Simulation summary

Mg$_{2}$GeSiN$_{4}$ (space group P2$_{1}$) was studied in GGA-PBEsol, where its average Mg-site bond length (4 nearest neighbors) equals 2.090 Å.
Within GGA-PBEsol, CdMg$_{3}$Se$_{2}$Te$_{2}$ (space group Pm) is found to have an average Mg-site bond length (4 nearest neighbors) of 2.688 Å.
Within GGA-PBEsol, CdMgSe2 (space group Cm) is found to have an average Mg-site bond length (4 nearest neighbors) of 2.580 Å.
MgZn$_{3}$Se$_{2}$Te$_{2}$ (space group Pm) was studied in r²SCAN, where its average Mg-site bond length (4 nearest neighbors) equals 2.699 Å.
MgZn$_{2}$O$_{3}$ (space group C2) was studied in GGA-PBE, where its average Mg-site bond length (4 nearest neighbors) equals 1.984 Å.
Within GGA-PBEsol, Mg$_{5}$ZnS$_{5}$Se (space group P2) is found to have an average Mg-site bond length (4 nearest neighbors) of 2.466 Å.
Mg5S4Se (space group Cm) was studied in r²SCAN, where its average Mg-site bond length (4 nearest neighbors) equals 2.473 Å.
Within GGA-PBE, CdMgW$_{2}$O$_{8}$ (space group P2) is found to have an average Mg-site bond length (4 nearest neighbors) of 2.124 Å.